Task: estimate the r2SCAN with HSE06's shift result for melt-quenched amorphous In₂O₃–SiO₂ (66.7 mol% In₂O₃, 33.3 mol% SiO₂) (remark: a learned potential made the glass).
Answer: computed Tauc gap 2.49 eV and index of refraction (n) for 633 nm light 1.990

Task: estimate the r2SCAN with HSE06's shift result for amorphous Ta48Ti38Al14 oxide (remark: a learned potential made the glass).
Answer: computed Tauc gap 4.30 eV and index of refraction (n) for 633 nm light 2.114